formula	symmetry	case	theory	remark	result
CuSiBS4	No. 82	-	HSE06	-	calculated least direct gap 2.35 eV
Ba2ZnO2Te	P4/mmm	-	r2SCAN	-	density 6.22 g/cm³; cohesive energy 4.38 eV/atom
B1 CaPo	-	-	r2SCAN+rVV10	-	formation energy -1.6 eV/atom
CsCl-type RuSi	No. 221	(211)-oriented surface	r2SCAN	-	surface energy 2.0 J/m2
⅔ F + ⅓ As on Ge(111) at +3% strain	-	-	VASP (PBE)	counted from the hydrogen-terminated face	added surface stress 0.352 N/m
AlAs–GaAs alloy (45% GaAs) doped with Be to 10^18.5 cm⁻³ and grown at 700 °C at anion share 0.5	-	-	HSE (33% exact exchange) with Kumagai-Oba correction	-	acceptor level 0.0432 eV
ErRuSi (erbium ruthenium silicide)	No. 129	(001)-oriented surface	RPBE	on (001), nearest to Si	barrier to splitting adsorbed N2 in RPBE 0.77 eV; transition-state energy for splitting N2 in RPBE 0.44 eV; energy of N2's fragments side by side in RPBE -1.83 eV
LiLaSiS4	Ama2	-	r2SCAN+rVV10	-	formation energy -1.6 eV/atom